Simulation summary

bare 4H-SiC(11-20), recoil ejection of C from the surface, one trajectory with 10.97 eV imparted along the outward normal to the topmost atom, C, held to the surface by 3 C-Si bonds, 1.07 nm² surface cell at 0 K | r2SCAN molecular dynamics | kinetic energy of C along the surface normal at t = 4.13 fs 9.79 eV | kinetic energy of C along the surface normal at t = 8.68 fs 7.26 eV | kinetic energy of C along the surface normal at t = 13.15 fs 4.86 eV | kinetic energy of C along the surface normal at t = 19.85 fs 2.80 eV | kinetic energy of C along the surface normal at t = 27.96 fs 1.75 eV | kinetic energy of C along the surface normal at t = 39.42 fs 0.90 eV
bare WC(0001), ending in W, recoil ejection of C from the surface, PKA: C with 6 C–W bonds to the surface, depth from topmost atom: 1.35 Å, E_PKA = 12.58 eV, direction: outward normal, cell: 0.88 nm², temperature: 0 K, one trajectory | r2SCAN molecular dynamics | kinetic energy of C along the surface normal at t = 33.83 fs 3.67 eV | kinetic energy of C along the surface normal at t = 40.21 fs 2.42 eV | kinetic energy of C along the surface normal at t = 49.88 fs 1.43 eV | kinetic energy of C along the surface normal at t = 62.4 fs 0.88 eV | kinetic energy of C along the surface normal at t = 74.99 fs 0.66 eV